Computed values

MgHg3STe3 (Pm); HSE; volume: 32.3 Å³/atom
Cu4Mg2SiGeSe7S (Pm); HSE; volume: 22.0 Å³/atom